DFT results

Compound; Case; Theory; Remark; Result
fourth transition state in the aqueous cleavage of the Si-N bond of Si(OSiH3)2(NH2)-NHSiH3 (a cluster model of silicon oxynitride) by HF2⁻; "3 further explicit waters, etchant at 1 mol/L, associative path; at this point: H transfer"; ωB97M-V/SMD//B3LYP-D4; -; "Si(central)–N(leaving) Wiberg index 0.40; net atomic charge of the silicon centre from intrinsic atomic orbitals 1.83 e; intrinsic atomic orbital (IAO) charge of the departing nitrogen -0.92 e"
amorphous In-Ga oxide (In:Ga = 2:1); "O atom (neighbours Ga at 1.86 Å (which has 4 O), Ga at 1.88 Å (4 O), In at 2.08 Å (5 O); 1.87 Å from the defect) at an O vacancy (charge +2; the missing O was bonded to 3 In and 1 Ga; nearest metals Ga at 2.1 Å, In at 2.4 Å, In at 2.6 Å, Ga at 3.2 Å and In at 3.3 Å)"; HSE06 on r2SCAN geometries; "such values missed their lab check; a learned potential made the glass"; "NQCC C_Q for ¹⁷O 6.23 MHz; electric-field-gradient (EFG) asymmetry η 0.13"
the gas-phase reaction W(C6H6)2 → W(cyclo[CCHCHCHCHCH])(C6H6) + H; -; a collision-limit estimate on PBE0-D3(BJ) with Lindemann falloff; not checked against measurements; log10 of the upper limit to the rate constant in s⁻¹ at 300 °C in 100 Pa of N2 -18.0
V_O+2H near the interface of a-SiO2 on a-InGaZnO4 (model 2); 1.2 Å into the amorphous InGaZnO4 from interface 1; TASK; "one site in one model; shallow levels aren't counted; the passivant doesn't stay bonded at the defect; the defect moves or rebonds away from this site"; most stable charge state over the full E_F range of the a-InGaZnO4 bandgap 4 e